First-principles data

[PET-OMat-S (machine-learned potential)] ScPtNiGa (space group P6̄m2, no. 187): lowest Γ-point phonon frequency excluding acoustic modes (imaginary reported as negative) = 64.96 cm-1
[HSE06] VCoGe (space group P6₃/mmc, no. 194), -1.6% equibiaxial strain in (0001) (remark: without LO-TO splitting): highest-frequency Γ mode without LO–TO splitting = 330 cm-1
[optB86b-vdW] Sc₂CO (space group R3̄m, no. 166): calculated direct band gap = 0.477 eV
[PBEsol] ordered Ga₂.₅Al₁.₅N₃As (space group P3m1, no. 156) (remark: without LO-TO splitting): highest-frequency Γ mode without LO–TO splitting = 700 cm-1
[PBEsol] Ga₄NAs₂Bi (space group I4̄2m, no. 121): bulk elastic modulus = 76 GPa
[r2SCAN] ordered Si₀.₇₅Ge₀.₂₅N (space group Pm, no. 6): ρ = 3.412 g/cc, avg. NN distance rNN = 1.747 Å, a = 4.814 Å, b lattice parameter = 2.927 Å, cell length c = 7.355 Å, angle between the a and c axes of the conventional cell = 90.16 degrees
[PBEsol] ordered SnS₀.₂₅Se₀.₇₅ (space group R3̄m, no. 166), at the lattice parameters of Pb₄SSe₃: lowest Γ-point phonon frequency excluding acoustic modes (imaginary reported as negative) = -62.93 cm-1
[HSE06] La₂Ag₂O₅ (space group C2/m, no. 12), at 4 gigapascals: average volume per atom = 14.6 Å³/atom
[HSE06] BaLaAu₂Sn₂ (space group P3̄m1, no. 164): average DOS within approximately ±0.2 eV of the Fermi level = 0.507 states/eV per atom
[PBEsol] Al₂GaPO₇ (space group Cm, no. 8): bulk elastic modulus = 172 GPa
[r²SCAN+D4] RbMgCl3 (space group Pm-3m), +1% biaxial strain in the (110) plane (remark: without LO-TO splitting): highest-frequency Γ mode without LO–TO splitting = 273 cm-1
[MACE-MPA-0 (machine-learned potential)] Rb₂KInBr₄ (space group P2/m, no. 10): lowest Γ-point phonon frequency excluding acoustic modes (imaginary reported as negative) = 14.92 cm-1